Calculated properties

H diffusion along the (20-21)[1-210] symmetric tilt grain boundary in hcp Ru; RPBE (remark: the same calculation in r2SCAN missed its lab check); E_seg relative to the most stable bulk Ru site (negative = bound) -0.23 eV